- bare Ru(0001), (1-ethyl-1,4-cyclohexadiene)(ethylbenzene)ruthenium adsorbed on a full inhibitor layer of acetic acid (bound by AcOH → C2H3O2* + ½ H2; 7.6 per nm²), less one molecule per cell,, 1.57 nm² cell: r2SCAN+rVV10 (remark: not checked against measurements) non-dissociative adsorption energy (negative if bound) -0.60 eV
- amorphous Si3N4 surface with 4.3 NH2 nm⁻² and 4.3 NH nm⁻², bis(ethylcyclopentadienyl)ruthenium adsorbed on a full inhibitor layer of butanoic acid (bound by nPrCOOH + NH2* → C4H7O2* + NH3; 4.3 per nm²), less one molecule per cell,, 1.16 nm² cell: optB88-vdW//r2SCAN+rVV10 (remark: not checked against measurements; one patch of a glass that a learned potential made; the slab has a lower form) non-dissociative adsorption energy (negative if bound) -1.01 eV
- amorphous SiO2 with 4.1 OH per 100 Å² of surface, NH3 adsorbed on a full inhibitor layer of bis(dimethylamino)dimethylsilane (bound by SiMe2(NMe2)2 + H* → SiC4H12N* + C2H7N; 2.1 per nm²), 1.45 nm² cell: HSE06-D3(BJ)//r2SCAN+rVV10 (remark: r2SCAN+rVV10 missed its lab check on layers' densities and losses; one patch of a glass that a learned potential made; the slab has a lower form) non-dissociative adsorption energy (negative if bound) -0.32 eV
- amorphous HfO2 with 6.7 OH per 100 Å² of surface, (cyclopentadienyl)tris(dimethylamido)hafnium adsorbed on a full inhibitor layer of butyltrihydroxysilane (bound by Si(nBu)(OH)3 + OH* → SiC4H11O3* + H2O; 4.2 per nm²), 1.19 nm² cell: HSE06-D3(BJ)//r2SCAN+rVV10 (remark: not checked against measurements; one patch of a glass that a learned potential made; the reference layer relaxed to a lower form) non-dissociative adsorption energy (negative if bound) -0.77 eV
- amorphous Al2O3 with 7.2 OH per 100 Å² of surface, hexanethiol adsorbed, 1.11 nm² cell: ωB97M-V//r2SCAN+rVV10 (remark: not checked against measurements; crowded by its periodic images; one patch of a glass that a learned potential made; the slab has a lower form) non-dissociative adsorption energy (negative if bound) -1.23 eV
- bare molybdenum(110), HfCl4 adsorbed on a full inhibitor layer of acetic acid (bound by AcOH → C2H3O* + O* + ½ H2; 3.9 per nm²), less one molecule per cell,, 1.54 nm² cell: r2SCAN+rVV10 (remark: not checked against measurements) non-dissociative adsorption energy (negative if bound) -2.63 eV
- bare W(110), MoCl5 adsorbed on a full inhibitor layer of butyl(dimethylamino)dimethylsilane (bound by SiMe2(nBu)(NMe2) → SiC8H20N* + ½ H2; 2.0 per nm²), 1.48 nm² cell: r2SCAN+rVV10 (remark: not checked against measurements; the inhibitors move aside, over an unknown barrier) non-dissociative adsorption energy (negative if bound) -5.84 eV
- bare TiN(100), tricarbonyl(2,3-dimethylbutadiene)ruthenium adsorbed on a full inhibitor layer of bis(dimethylamino)dimethylsilane (bound by SiMe2(NMe2)2 → SiC4H12N* + C2H6N*; 1.1 per nm²), less one molecule per cell,, 1.78 nm² cell: r2SCAN+rVV10 (remark: not checked against measurements) non-dissociative adsorption energy (negative if bound) -1.70 eV
- bare copper(111), (cyclopentadienyl)tris(dimethylamido)hafnium adsorbed on a full inhibitor layer of aniline (bound by aniline → C6H6N* + ½ H2; 5.4 per nm²), 1.48 nm² cell: r2SCAN+rVV10 (remark: not checked against measurements) non-dissociative adsorption energy (negative if bound) -0.64 eV